First-principles data

| compound | symmetry | case | theory | remark | result |
|---|---|---|---|---|---|
| In<sub>8</sub>IrLa<sub>2</sub> | P4/mmm, no. 123 | - | HSE | - | density of states N(E) averaged over approximately E<sub>F</sub> ± 0.4 eV 0.335 states/eV per atom |
| MnTiO<sub>4</sub> | P2/c, no. 13 | neutral antisite Mn on the Ti sublattice (Mn<sub>Ti</sub>), 24-atom cell, chemical potentials of the pure elements | r²SCAN | not the ground state | formation energy 4.03 eV |
| InAg<sub>6</sub>Sb | P4/mmm, no. 123 | - | r²SCAN | - | unit cell dimension a 4.202 Å; c 8.539 Å |
| Zr<sub>2</sub>O<sub>2</sub>TeS | Imma, no. 74 | - | r²SCAN+D3(BJ) | - | CBM effective mass 0.42 m0 |
| Ga2SiGeO6 | P31m | - | HSE | - | energy of mixing ΔE<sub>mix</sub> (reference states: GaGeO<sub>3</sub> and GaSiO<sub>3</sub>, both in space group P-31m) -12.47 meV atom⁻¹ |
| Ga<sub>2</sub>Ni<sub>4</sub>Y<sub>2</sub>Sr | C2/m, no. 12 | - | MACE-MPA-0 (machine-learned potential) | - | bulk modulus 76 GPa |
| Ni<sub>5</sub>CoFe<sub>5</sub>Mn | P4mm, no. 99 | Cu-on-Ni substitution (Cu<sub>Ni</sub>) (site 2 of 5), doped with 20% copper | GGA-PBEsol | - | unit cell dimension a 2.454 Å; c 21.32 Å; mean dopant-site bond length (CN = 12) 2.516 Å; change in cell volume per atom 0.826 % |
| Ag<sub>2</sub>Co<sub>3</sub> | P3m1, no. 156 | Ni-on-Co substitution (Ni<sub>Co</sub>) (site 5 of 6), doped with 5.56% nickel | SOGGA | - | density of states N(E) averaged over approximately E<sub>F</sub> ± 0.4 eV 0.921 states/eV per atom; spin polarization near the Fermi level -62.55 %; total magnetization of the cell 29.23 Bohr magnetons; largest local spin magnetic moment μ<sub>spin</sub> 1.803 Bohr magnetons |
| silver orthotellurate (Ag<sub>6</sub>TeO<sub>6</sub>) | R-3, no. 148 | - | GGA-PBEsol | without LO-TO splitting | highest-frequency Γ mode without LO–TO splitting 595 cm⁻¹ |
| Al<sub>3</sub>Zr<sub>2</sub> (100) | Fdd2, no. 43 | film thickness 11.9 Å | r²SCAN | - | density of states N(E) averaged over approximately E<sub>F</sub> ± 0.2 eV 0.601 states/eV per atom |
| Cr<sub>2</sub>MnTeO<sub>8</sub> | Cmmm, no. 65 | - | optB88-vdW | not the ground state | density of states N(E) averaged over approximately E<sub>F</sub> ± 0.4 eV 0.335 states/eV per atom; spin polarization near the Fermi level 52.03 %; largest local spin magnetic moment μ<sub>spin</sub> 2.436 Bohr magnetons |
| Mg2Pb3S4Se | R-3m | (11-20) surface, 8.0 Å film | r²SCAN | doubtful: the cells may differ in a second way, such as a distortion that only some of them made, so their differences needn't come from the stated change | E<sub>surf</sub> 0.32 J/m² |
| Al<sub>2</sub>Ga<sub>2</sub>Rh<sub>3</sub> (0001) | R-3m, no. 166 | film thickness 20.2 Å | HISS+SOC | - | computed bandgap 0.00 eV |
| InBi<sub>2</sub>S<sub>4</sub>I (010) | C2/m, no. 12 | film thickness 9.8 Å | HSE | - | computed min. direct gap 2.349 eV |
| SnZnCa (110) | F-43m, no. 216 | film thickness 7.0 Å | HSE | doubtful: it includes the strain energy of another functional's geometry | E<sub>surf</sub> 0.76 J/m² |
| kotulskite (PdTe) | P63/mmc | (10-10) surface, 7.2 Å film | HSE | doubtful | work function φ 4.90 eV |